Simulation summary

MACE-MPA-0 (machine-learned potential) gives PbZn₅S₃Se₃ (P3m1) a heat of formation of -0.7 eV per atom.
SCAN predicts that Ti₂PtAg (P4/mmm) has a calculated Eg of 0.0 eV.
GGA-PBE gives hexagonal germania a ΔE (vs. P6222 phase) of -73.52 meV per atom.
GFN1-xTB (tight binding) predicts that Ge₄PbC₃ (P3m1) (keeping the Ge₄SnC₃ lattice) has an electronic DOS in a window of about ±0.2 eV centered on the Fermi energy of 0.135 states/eV per atom.
SCAN predicts that ordered In₀.₅Al₀.₅P (R3m) (8 GPa) has a volume per atom of 21 Å³ per atom.
GGA-PBEsol predicts that CaMgGe (F-43m) has an average electron effective mass of 0.33 m_0.
GGA-PBEsol predicts that GdGa₂AlO₆ (R3) has an average electron effective mass of 0.32 m_0.
MACE-MPA-0 (machine-learned potential) gives Sr2NbTiO6 (I4/m) a heat of formation of -3.1 eV per atom.
r²SCAN predicts that TiSnSi₂O₈ (C2) (keeping the SnSi₂GeO₈ lattice) has a mh* (harmonic average over directions) of 3.306 m_0.
r²SCAN predicts that Ge2SiC (Cm) (+4.5% uniaxial strain along [001], other dimensions held) has an electronic DOS in a window of about ±0.2 eV centered on the Fermi energy of 0.080 states/eV per atom, an E_strain of 23.76 meV per atom and a uniaxial stress σ (positive in tension) of 9.867 GPa.
GGA-PBEsol gives MnCoNi₂ (Pmmm) (-0.8% biaxial strain parallel to (001)) (remark: not the ground state) a magnetic moment of 1.3 Bohr magnetons per atom.
GGA-PBEsol gives nitratine (NaNO3) (R-3c) (+0.75% biaxial strain in the (0001) plane) a wavenumber of the lowest-lying optical phonon at the Brillouin zone centre (negative if imaginary) of 69.26 cm^-1, an average electronic part of the relative permittivity of 2.277, a static refractive index n(0) averaged over directions of 1.509 and a birefringence (ne − no) of -0.231. As measured, unstrained NaNO3 (nitratine, R-3c) has a refractive index of 1.5 (at 589 nm, mean refractive index). As measured, unstrained NaNO3 (soda-niter, R-3c) has a size of the birefringence of 0.251 (single crystal, at 589 nm).
r²SCAN predicts that SbNbO₄ (P2₁/c) (initially P21/c) has a wavenumber of the lowest-lying optical phonon at the Brillouin zone centre (negative if imaginary) of 47.47 cm^-1, an average electronic part of the relative permittivity of 5.220 and a static refractive index n(0) averaged over directions of 2.285. In the lab, SbNbO4 (stibiocolumbite, Pna21) shows a refractive index of 2.44 (at 589 nm, middle principal value).
SevenNet-l3i5+D3(BJ) (machine-learned potential) predicts that SnC₃O₈ (C2) has a bulk modulus B of 96 GPa.
GGA-PBE gives MgCdZn₂O₄ (C2) (Amm2 configuration) (remark: doubtful: it relaxed to a cell whose proportions differ from the given one's by over 8%) a volume per atom of 14 Å³ per atom.
GGA-PBE predicts that CaF2 (Fm-3m) (+1% biaxial strain in the (001) plane, other dimensions held) has an average electron effective mass of 0.55 m_0.
PET-MAD-S 1.6 (machine-learned potential) predicts that In₅S₅Cl (P2₁/m) (+2.25% biaxial strain parallel to (001)) has an E_strain of 4.573 meV per atom and an average of the two in-plane principal stresses (tension taken as positive) of 1.280 GPa.
GGA-PBEsol gives Co₂Ru₃Al₅ (Cmmm) a D_calc of 7.390 g/cm3, a mean NN distance of 2.489 Å, a lattice parameter a of 4.131 Å, a b-axis length of 20.61 Å, a c lattice constant of 2.935 Å and a mean bond length between the Ru site and its 8 nearest neighbours of 2.548 Å.
r²SCAN gives FeCo2Mn (C2/m) an electronic DOS in a window of about ±0.2 eV centered on the Fermi energy of 0.452 states/eV per atom, a Fermi velocity averaged over the Fermi surface of 4.931 10⁵ m/s, a spin polarization near the Fermi level of -35.09 % and a highest spin moment of any atom of 3.281 μB.
GGA-PBE predicts that MoCoGe (P-62m) (on the lattice of TiCoGe) has a magnetic moment of 0.4 Bohr magnetons per atom.
PBE+D3(BJ) predicts that Hf₃V₂Se₈Te₂ (P3m1) has a magnetic moment of 0.2 Bohr magnetons per atom.
LDA gives MgCd₂S₃ (P6₃mc) (4.5 GPa) a calculated Eg^dir of 1.540 eV.
GGA-PBE predicts that AuAg₃ (R-3m) has a volume per atom of 18 Å³ per atom.
HSE gives HTlO2 (Pa-3) a calculated Eg^dir of 0.664 eV.